DFT results

1. reaction Ir(MeCp)(cod)* → Ir(MeCp)* + cod* on Ir(211) precovered with 5.5 H per nm², 1.82 nm² cell, cod: 1,5-cyclooctadiene: harmonic transition-state theory on r2SCAN+rVV10//rev-vdW-DF2 (remark: the same calculation in rev-vdW-DF2 missed its lab check on clean surfaces' barriers; an adsorbate's ring lies on the surface, and has nearly left its metal; the barrier may be far too high, as the path may not begin at the reactant's lowest pose; a lower path may have been missed; may be too fast, as any rise to the separated fragments isn't counted) log10 of the forward rate coefficient in s⁻¹ at 200 °C 5.6, log10 of the forward rate coefficient in s⁻¹ at 300 °C 6.8, log10 of the forward rate coefficient in s⁻¹ at 400 °C 7.7